{"formula": "the aqueous cleavage of the Si-O bond of Si(OH)F2-OSiH3 (a cluster model of SiO2) by H3PO4", "case": "4 further explicit waters, etchant at 1 mol/L, associative path", "xc": "ωB97M-V/SMD//B3LYP-D4", "remark": "this method missed its lab check; in ωB97M-V/SMD it lies below a neighboring minimum, so is no barrier from that side", "Gibbs energy of the second transition state relative to the separated reactants (H transfer, 25 °C) [kJ/mol]": 39.3}
{"formula": "amorphous Ga-Zn mixed oxide with a molar Ga-to-Zn ratio of 5:1", "case": "Ga atom (bonded to 4 O; 3.90 Å from the defect) at interstitial H (charge -1; as H on metal; nearest metals Ga at 1.7 Å, Ga at 1.8 Å, Ga at 2.8 Å, Ga at 3.0 Å and Ga at 3.6 Å)", "xc": "r2SCAN", "remark": "such values missed their lab check; a learned potential made the glass; usually not the lowest form at this charge; includes a lasting rearrangement of the glass", "quadrupole coupling C_Q of ⁷¹Ga [MHz]": 25.6, "field-gradient asymmetry η": 0.14}